Calculated properties

AgC$_{2}$N$_{3}$ (Pnma, orthorhombic), under biaxial strain of +1.2% in the (100) plane; r2SCAN; longest distance from N to its first shell of neighbours 1.287 Å; strain normal to the (100) plane -0.547 %
C3H5N9 (P-1), -2% biaxial strain in the (001) plane; HSE06+D3; longest distance from N to its first shell of neighbours 1.438 Å; strain normal to the (001) plane 1.980 %
LaMn2SiN (Cmcm); r2SCAN; longest distance from N to its first shell of neighbours 1.925 Å
TaNb$_{2}$N$_{3}$ (Immm, orthorhombic); r2SCAN; longest distance from N to its first shell of neighbours 2.286 Å
Y5HfN6 (C2/m), at 10 GPa; r2SCAN; longest distance from N to its first shell of neighbours 2.476 Å; change in volume -4.748 %
C$_{4}$H$_{5}$N$_{3}$O$_{5}$ (P$\bar{1}$, triclinic), under biaxial strain of -2.4% in the (001) plane; r2SCAN+D3(BJ); longest distance from N to its first shell of neighbours 1.353 Å
Sc3InN4 (C2/c), +1.5% biaxial strain in the (001) plane; r2SCAN; longest distance from N to its first shell of neighbours 2.349 Å; strain normal to the (001) plane -0.680 %
Si2H7NS (Cc), +0.75% biaxial strain in the (001) plane; r2SCAN+rVV10; longest distance from N to its first shell of neighbours 1.048 Å; strain normal to the (001) plane -0.209 %
CClN (Pmmn, orthorhombic); HSE06+D3; longest distance from N to its first shell of neighbours 1.157 Å
orthorhombic MgSiN$_{2}$, uniaxial strain ε = -0.8% along [001]; HSE06; longest distance from N to its first shell of neighbours 1.755 Å; mean transverse strain 0.168 %
thiourea (CH4N2S) phase VI (Pnma), at 1.5 GPa; r2SCAN+D3(BJ); longest distance from N to its first shell of neighbours 1.019 Å; change in volume -8.412 %
C$_{6}$H$_{12}$N$_{2}$O$_{4}$ (P$\bar{1}$, triclinic), at 2 gigapascals; HSE06+D3; longest distance from N to its first shell of neighbours 1.049 Å; change in volume -7.229 %